First-principles data

Calculations on Zr5TiAl3 [#193] with r²SCAN yield an average partial charge on zirconium by Bader partitioning of 0.69 e, an average partial charge on titanium by Bader partitioning of 0.52 e and an average partial charge on aluminum by Bader partitioning of -1.32 e.

Calculations on Fe3Ni6Ir [#11] with r²SCAN yield an iron 3d density of states at the Fermi energy per eV per iron atom of 0.66, a nickel 3d density of states at the Fermi energy per eV per nickel atom of 0.54 and an iridium 5d density of states at the Fermi energy per eV per iridium atom of 0.65.

With r2SCAN+rVV10, we obtain for PSe [#14] an average Bader volume of P of 21.9 Å^3 and an average Bader volume of Se of 30.9 Å^3.

Calculations on HoNiSi2 [#63] with r²SCAN yield a stiffness matrix element C44 of 93.8 GPa, a stiffness matrix element C55 of 75.2 GPa and a stiffness matrix element C66 of 83.0 GPa.

With r2SCAN+rVV10, we obtain for C13H20O2 [#9] a minimum H–O interatomic distance of 0.98 Å, a minimum C–H interatomic distance of 1.09 Å, a C–C nearest-neighbor distance of 1.34 Å and a minimum C–O interatomic distance of 1.42 Å.

Calculations on Pd12Au3Ge [P4/mmm] with r²SCAN yield a ρλ product along the least favorable axis of 10.6 ×10⁻¹⁶ Ω m² and a charge-current spin polarization P_j of 3 %.

Calculations on Mg8Rh2Au [C2/m] with r²SCAN yield a minimum Mg–Rh interatomic distance of 2.65 Å and a minimum Mg–Au interatomic distance of 2.78 Å.

With r²SCAN, we obtain for Pd4Cu3Si [#139] a plasma energy ħω_p of 5.59 eV, a v_F,rms of 7.35 ×10⁵ m/s, an electrical resistivity times electron MFP of 12.1 ×10⁻¹⁶ Ω m², a plasma frequency along the direction where it is lowest of 5.12 eV, a highest plasma frequency ω_p in any direction of 5.82 eV and a best-axis ρλ of 10.7 ×10⁻¹⁶ Ω m².